First-principles data

MgCl2(10-14), top Mg atom (originally bonded to 5 Cl) carrying 2 NH2 (the surface has 2 Cl fewer), 1.56 nm² cell; r2SCAN+rVV10; atoms-in-molecules (AIM) Bader charge of Mg 1.73 e; summed ligand Bader charge -1.65 e; outward shift of the Mg atom -0.07 angstrom; minimum Mg-surface bond length 2.45 angstrom; number of surface bonds retained by the Mg atom 3
gallium phosphide (GaP), Mg_i; r2SCAN meta-GGA; Bader charge of the Mg atom in charge state +2 1.65 e; Bader charge of the Mg atom in charge state 0 1.64 e
tetragonal BaTiO3 in P4mm, Mg on Ba's site; r2SCAN meta-GGA (remark: the perfect host is probably unstable at 0 K); Bader charge of the Mg atom in charge state +2 1.78 e; Bader charge of the Mg atom in charge state 0 1.77 e
baddeleyite-type HfO2, Mg_Hf; r2SCAN meta-GGA (remark: this charge state isn't settled); Bader charge of the Mg atom in charge state +1 1.77 e
wurtzite ZnO in P63mc, interstitial Mg; r2SCAN meta-GGA; Bader charge of the Mg atom in charge state +2 1.74 e
3R-MoS2, Mg_i; r2SCAN+rVV10; Bader charge of the Mg atom in charge state +2 1.70 e; Bader charge of the Mg atom in charge state +1 1.69 e
sinoite (Si2ON2), Mg_i; r2SCAN meta-GGA (remark: this charge state isn't settled); Bader charge of the Mg atom in charge state -2 1.75 e
CuAu-ordered GaAlAs2 in P-4m2, Mg on Ga's site, an ordered alloy; r2SCAN meta-GGA; Bader charge of the Mg atom in charge state -1 1.60 e
rhombohedral Sb2Te3 in R-3m, interstitial Mg; r2SCAN+rVV10; Bader charge of the Mg atom in charge state +2 1.62 e
alpha-CaF2, Mg_i; r2SCAN meta-GGA (remark: this charge state isn't settled); Bader charge of the Mg atom in charge state -2 -0.58 e